DFT results

formula, space group, case, method, result
HfSbTe, Immm, 121Sb Mössbauer spectrum, r2SCAN+rVV10, isomer shift against InSb (Sb) 0.23 mm/s; quadrupole coupling (Sb) -11.82 mm/s; field gradient Vzz (Sb) 27.0 ×10²¹ V/m²; field gradient's asymmetry (Sb) 0.34
Au₄SnSb (gold tin antimonide), C2/m, 121Sb Mössbauer spectrum, r²SCAN, isomer shift against InSb (Sb) -2.98 mm/s; quadrupole coupling (Sb) 1.20 mm/s; field gradient Vzz (Sb) -2.73 ×10²¹ V/m²; field gradient's asymmetry (Sb) 0.73
KAg₂SbSe₄, I4̄2m, 121Sb Mössbauer spectrum, r2SCAN+rVV10, isomer shift against InSb (Sb) 0.94 mm/s; quadrupole coupling (Sb) -0.71 mm/s; field gradient Vzz (Sb) 1.62 ×10²¹ V/m²; field gradient's asymmetry (Sb) 0.00
Y6PtSb2, P-62m, 121Sb Mössbauer spectrum, r2SCAN+rVV10, isomer shift against InSb (Sb) 1.75 mm/s; quadrupole coupling (Sb) 1.26 mm/s; field gradient Vzz (Sb) -2.89 ×10²¹ V/m²; field gradient's asymmetry (Sb) 0.00
nickel antimony sulfide, P2₁/c, 121Sb Mössbauer spectrum, r²SCAN, isomer shift against InSb (Sb) -2.18 mm/s; quadrupole coupling (Sb) -12.65 mm/s; field gradient Vzz (Sb) 28.8 ×10²¹ V/m²; field gradient's asymmetry (Sb) 0.36
Na4InSbO6, C2, 121Sb Mössbauer spectrum, r²SCAN, isomer shift against InSb (Sb) 7.52 mm/s; quadrupole coupling (Sb) 0.91 mm/s; field gradient Vzz (Sb) -2.08 ×10²¹ V/m²; field gradient's asymmetry (Sb) 0.66
La₆Sb₂Te₃S, C2/m, 121Sb Mössbauer spectrum, r2SCAN+rVV10, isomer shift against InSb (Sb) 1.17 mm/s; quadrupole coupling (Sb) -0.69 mm/s; field gradient Vzz (Sb) 1.57 ×10²¹ V/m²; field gradient's asymmetry (Sb) 0.46
sodium hexafluoroantimonate(V), Fm3̄m, 121Sb Mössbauer spectrum, r²SCAN, isomer shift against InSb (Sb) 10.35 mm/s; quadrupole coupling (Sb) 0.00 mm/s
Sc₂InSb (scandium indium antimonide), I4̄m2, 121Sb Mössbauer spectrum, r²SCAN, isomer shift against InSb (Sb) 0.73 mm/s; quadrupole coupling (Sb) -9.77 mm/s; field gradient Vzz (Sb) 22.3 ×10²¹ V/m²; field gradient's asymmetry (Sb) 0.00
Al₂BiSb (aluminum bismuth antimonide), I4̄2d, 121Sb Mössbauer spectrum, r2SCAN+rVV10, isomer shift against InSb (Sb) 1.33 mm/s; quadrupole coupling (Sb) -0.13 mm/s; field gradient Vzz (Sb) 0.30 ×10²¹ V/m²; field gradient's asymmetry (Sb) 0.00
Rb₃YSb₂O₆, P3̄m1, 121Sb Mössbauer spectrum, r²SCAN, isomer shift against InSb (Sb) 0.64 mm/s; quadrupole coupling (Sb) 13.29 mm/s; field gradient Vzz (Sb) -30.3 ×10²¹ V/m²; field gradient's asymmetry (Sb) 0.00
MnPd₄Sb (manganese palladium antimonide), C2/m, 121Sb Mössbauer spectrum, r²SCAN, isomer shift against InSb (Sb) 1.97 mm/s; quadrupole coupling (Sb) -1.64 mm/s; field gradient Vzz (Sb) 3.73 ×10²¹ V/m²; field gradient's asymmetry (Sb) 0.39
La₄SnSb (lanthanum tin antimonide), C2/c, 121Sb Mössbauer spectrum, r²SCAN, isomer shift against InSb (Sb) 1.22 mm/s; quadrupole coupling (Sb) -3.85 mm/s; field gradient Vzz (Sb) 8.77 ×10²¹ V/m²; field gradient's asymmetry (Sb) 0.30
MnNi4Sb, C2/m, 121Sb Mössbauer spectrum, r²SCAN, isomer shift against InSb (Sb) 2.99 mm/s; quadrupole coupling (Sb) 2.02 mm/s; field gradient Vzz (Sb) -4.61 ×10²¹ V/m²; field gradient's asymmetry (Sb) 0.71
Au2GeSb, Pmmn, 121Sb Mössbauer spectrum, r²SCAN, isomer shift against InSb (Sb) -3.25 mm/s; quadrupole coupling (Sb) -1.46 mm/s; field gradient Vzz (Sb) 3.32 ×10²¹ V/m²; field gradient's asymmetry (Sb) 0.41
Sc₂SbS, Pnma, 121Sb Mössbauer spectrum, r²SCAN, isomer shift against InSb (Sb) 1.64 mm/s; quadrupole coupling (Sb) -0.59 mm/s; field gradient Vzz (Sb) 1.36 ×10²¹ V/m²; field gradient's asymmetry (Sb) 0.73